First-principles data

With r2SCAN+rVV10, we obtain for Mg2PtCu3 (space group R-3m, rhombohedral) a N(E) within ~0.4 eV of EF of 0.282 states/eV per atom.
With r2SCAN-L, we obtain for Cr4Ga (space group I4/m, tetragonal) a cell volume per atom of 12 Å³/atom.